hexagonal Y3Mg3PdCuAg (P-6) was studied in r²SCAN, where its Mg–Cu nearest-neighbor distance equals 2.71 Å, its Mg–Ag nearest-neighbor distance equals 2.94 Å, its Mg–Pd nearest-neighbor distance equals 2.95 Å and its Y–Pd nearest-neighbor distance equals 2.98 Å.

Within r²SCAN, orthorhombic RbCuS4 (P2_12_12_1) is found to have a shortest S–S bond length of 2.05 Å, a Cu–S nearest-neighbor distance of 2.28 Å and a Rb–S nearest-neighbor distance of 3.35 Å.

Within r²SCAN, monoclinic Au7Sn (C2/m) is found to have a shortest Au–Au bond length of 2.90 Å and an Au–Sn nearest-neighbor distance of 2.94 Å.

orthorhombic LaZn3 (Pmmn) was studied in r²SCAN, where its shortest Zn–Zn bond length equals 2.58 Å and its La–Zn nearest-neighbor distance equals 3.22 Å.

triclinic CsPuHBr6 (P1) was studied in r2SCAN+U, where its H–Br nearest-neighbor distance equals 1.52 Å, its Pu–Br nearest-neighbor distance equals 2.70 Å and its Cs–Br nearest-neighbor distance equals 3.73 Å.

monoclinic RbNaZnBr4 (P2_1/m) was studied in r2SCAN+rVV10, where its Zn–Br nearest-neighbor distance equals 2.37 Å, its Na–Br nearest-neighbor distance equals 2.90 Å and its Rb–Br nearest-neighbor distance equals 3.31 Å.

KCe2CuSe4 (Cmcm) was studied in r2SCAN+rVV10, where its Cu–Se nearest-neighbor distance equals 2.45 Å, its Ce–Se nearest-neighbor distance equals 2.90 Å and its K–Se nearest-neighbor distance equals 3.29 Å.

trigonal RaPtAsO6 (P312) was studied in r²SCAN, where its As–O nearest-neighbor distance equals 1.85 Å, its Pt–O nearest-neighbor distance equals 1.98 Å and its Ra–O nearest-neighbor distance equals 2.75 Å.

Within r2SCAN+U, monoclinic LiCrV2O7 (C2) is found to have a V–O nearest-neighbor distance of 1.67 Å, a Cr–O nearest-neighbor distance of 1.95 Å and a Li–O nearest-neighbor distance of 2.04 Å.

monoclinic La2Fe3Ge5 (C2/m) was studied in r²SCAN, where its Fe–Ge nearest-neighbor distance equals 2.43 Å and its La–Ge nearest-neighbor distance equals 3.06 Å.

Within r2SCAN+rVV10, monoclinic FrAsSe3 (P2_1) is found to have an As–Se nearest-neighbor distance of 2.27 Å, a shortest Se–Se bond length of 2.33 Å and a Fr–Se nearest-neighbor distance of 3.66 Å.

orthorhombic CsDyCdSe3 (Cmcm) was studied in r2SCAN+rVV10, where its Cd–Se nearest-neighbor distance equals 2.59 Å, its Dy–Se nearest-neighbor distance equals 2.90 Å and its Cs–Se nearest-neighbor distance equals 3.60 Å.

Within r2SCAN+rVV10, monoclinic NaCuScTe3 (P2_1/m) is found to have a Cu–Te nearest-neighbor distance of 2.60 Å, a Sc–Te nearest-neighbor distance of 2.88 Å and a Na–Te nearest-neighbor distance of 3.18 Å.

Within r2SCAN+rVV10, orthorhombic Cs2TcP2 (Ibam) is found to have a Tc–P nearest-neighbor distance of 2.29 Å and a Cs–P nearest-neighbor distance of 3.48 Å.

Within r²SCAN, Zr4NiC3 (P63/mmc) is found to have a Zr–C nearest-neighbor distance of 2.28 Å and a Zr–Ni nearest-neighbor distance of 2.70 Å.

Within r²SCAN, monoclinic Ca6Pd2AuN (P2_1/c) is found to have a Ca–N nearest-neighbor distance of 2.40 Å, a Ca–Pd nearest-neighbor distance of 2.90 Å and a Ca–Au nearest-neighbor distance of 2.92 Å.

Within r²SCAN, tetragonal Sc5Fe2Cu (I4/mcm) is found to have a shortest Fe–Fe bond length of 2.23 Å, a Sc–Fe nearest-neighbor distance of 2.72 Å and a Sc–Cu nearest-neighbor distance of 2.88 Å.

Sc2NiPdSb2 (Pm) was studied in r²SCAN, where its Ni–Sb nearest-neighbor distance equals 2.63 Å, its Sc–Ni nearest-neighbor distance equals 2.63 Å, its Sc–Pd nearest-neighbor distance equals 2.69 Å and its Pd–Sb nearest-neighbor distance equals 2.71 Å.

Within r²SCAN, cubic Sr3Ni4Cu4 (I-43m) is found to have a Ni–Cu nearest-neighbor distance of 2.39 Å and a Sr–Cu nearest-neighbor distance of 3.04 Å.

Within r2SCAN+rVV10, rhombohedral Rb4SrCl6 (R-3c) is found to have a Sr–Cl nearest-neighbor distance of 2.85 Å and a Rb–Cl nearest-neighbor distance of 3.25 Å.

monoclinic Pt3Cu5 (C2/m) was studied in r²SCAN, where its Pt–Cu nearest-neighbor distance equals 2.58 Å and its shortest Cu–Cu bond length equals 2.60 Å.

orthorhombic TlSrBr2Cl (Cmcm) was studied in r2SCAN+rVV10, where its Sr–Cl nearest-neighbor distance equals 2.85 Å, its Sr–Br nearest-neighbor distance equals 3.04 Å and its Tl–Cl nearest-neighbor distance equals 3.16 Å.

Within r²SCAN, tetragonal HfRu5Al4 (P4/mmm) is found to have a Ru–Al nearest-neighbor distance of 2.60 Å and a Hf–Ru nearest-neighbor distance of 2.72 Å.

tetragonal Ti5VRh4 (P4/mmm) was studied in r²SCAN, where its Ti–Rh nearest-neighbor distance equals 2.65 Å and its Ti–V nearest-neighbor distance equals 2.68 Å.